First-principles data

With HSE06+D3(BJ)//r²SCAN+rVV10, we obtain for 6-atom Bi nanocluster on adsorbate-free beta-Si3N4(0001) (best structure from the search, no reaction with the substrate) (remark: the same calculation in r2SCAN+rVV10 missed its lab check; a larger cell may hold a lower, longer shape; the surface is metastable, as it has a lower form) a binding energy per atom against isolated adatoms (positive if bound) of 0.91 eV, a binding energy per atom against free atoms (positive if bound) of 3.95 eV and an energy to split into adsorbed clusters of 4 and 2 atoms of 0.59 eV.